r2SCAN+rVV10 run on Pb(111)/WSi₂(101) finished: work of interfacial separation per unit area = 1.38 J m-2, work of adhesion (capped at twice the metal surface energy) = 0.93 J m-2, angle of contact = 0 degrees, interlayer distance at the interface = 2.34 Å
r2SCAN+rVV10 run on P42/nmc ZrO2(101) on R3m MoS2(0001) finished: interface separation energy = 0.36 J m-2, shortest interatomic distance across the interface = 2.92 Å, potential step due to the interface dipole = 0.00 eV